1. C<sub>3</sub>Si<sub>2</sub>Ta [P3m1]: N12 near-Fermi-level density of states (DOS, window half-width ≈ 0.2 eV) 0.406 states/eV per atom, VRH shear modulus G 93.25 GPa, polycrystalline Young's modulus (Hill) 245.8 GPa, elastic tensor component C<sub>11</sub> 431.6 GPa, elastic tensor component C<sub>12</sub> 135.9 GPa, elastic tensor component C<sub>13</sub> 110.2 GPa
2. ordered Hf<sub>0.125</sub>Ti<sub>0.125</sub>Zr<sub>0.75</sub> [Cmmm], on the lattice of HfTiNb6: LDA near-Fermi-level density of states (DOS, window half-width ≈ 0.2 eV) 1.209 states/eV per atom
3. HfIr<sub>2</sub>Sc [I4/mmm]: vdW-DF3-opt2 near-Fermi-level density of states (DOS, window half-width ≈ 0.2 eV) 0.506 states/eV per atom, mean Fermi velocity ⟨v<sub>F</sub>⟩ 5.163 10⁵ m/s
4. AlAu<sub>2</sub>Y<sub>2</sub> [Cmmm]: WC near-Fermi-level density of states (DOS, window half-width ≈ 0.2 eV) 0.636 states/eV per atom
5. CaCu<sub>4</sub>P<sub>2</sub> [R-3m], on the lattice of CaCu4As2: r2SCAN near-Fermi-level density of states (DOS, window half-width ≈ 0.2 eV) 0.155 states/eV per atom
6. CaNi<sub>3</sub>Sc<sub>2</sub> [P4/mmm]: vdW-DF near-Fermi-level density of states (DOS, window half-width ≈ 0.2 eV) 0.704 states/eV per atom
7. Ti2GaC [R3m]: HSE12s near-Fermi-level density of states (DOS, window half-width ≈ 0.2 eV) 0.220 states/eV per atom, mean Fermi velocity ⟨v<sub>F</sub>⟩ 5.956 10⁵ m/s
8. Sn2In2Te5 [Cm]: OFR2 near-Fermi-level density of states (DOS, window half-width ≈ 0.2 eV) 0.328 states/eV per atom
9. CuNi<sub>4</sub>Rh<sub>3</sub> [P4/mmm], on the lattice of Rh3CuAl4: r2SCAN near-Fermi-level density of states (DOS, window half-width ≈ 0.2 eV) 1.089 states/eV per atom, DOS spin polarization near E<sub>F</sub> -78.04 %, maximum atom-resolved spin moment 1.090 μ_B
10. Ag<sub>3</sub>Cu<sub>2</sub> [Immm]: LDA near-Fermi-level density of states (DOS, window half-width ≈ 0.2 eV) 0.250 states/eV per atom
11. PbO<sub>2</sub> (plumbic oxide) [C2/m], +1% uniaxial strain along [010]: PBEsol near-Fermi-level density of states (DOS, window half-width ≈ 0.2 eV) 0.152 states/eV per atom, E<sub>strained</sub> − E<sub>unstrained</sub> 0.690 meV/atom, σ<sub>uniaxial</sub> (tensile > 0) 1.482 GPa
12. Sr2SnPbSi [Pm], on the lattice of Sr2SnSiGe: PBEsol+D3 near-Fermi-level density of states (DOS, window half-width ≈ 0.2 eV) 0.326 states/eV per atom